GGA-PBEsol gives Bi substituting for Te (site 2 of 5) in Ga3AlSeTe5 (space group Cm) (1 in 15) a ΔE_sub of 0.97 eV.
GGA-PBEsol predicts that a neutral missing Mo atom in Co1 Mo1 Rh2 (space group I4/mmm) (32 atoms/cell) has an average DOS within approximately ±0.4 eV of the Fermi level of 1.095 states/eV per atom, a spin polarization near the Fermi level of -12.75 %, a net spin magnetization integrated over the cell of 11.45 Bohr magnetons and a largest local magnetic moment (spin contribution) of 1.363 Bohr magnetons.